| compound | case | theory | remark | infrared intensity per cell for polarization perpendicular to the surface [km/mol] |
|---|---|---|---|---|
| Q³ α-cristobalite SiO2(101) surface (4.9 SiOH nm⁻²) | band of the bend of OH bonded to Si (2 modes per cell) at the reacting site before the step O-HfI3* + NH3 → O-HfI2(NH2)* + HI (earlier: HfI4 binds at O-H and loses I as HI), cell area 1.6 nm² | rev-vdW-DF2 | not checked against measurements | 110 |